DFT results

[DFT (r2SCAN)] ScCrTeO6 (P-31c), (0001) facet (remark: may be polar): surface energy σ = 1.94 J/m2
[DFT (r2SCAN)] ordered Mg0.25Cd0.75Te (Amm2), (124) facet: surface energy σ = 0.30 J/m2
[DFT (r2SCAN)] FeRh6B3 (Cm), (001) facet: surface energy σ = 2.18 J/m2
[DFT (r2SCAN)] Ti2ZnAl (P4/mmm), (203) facet: surface energy σ = 1.88 J/m2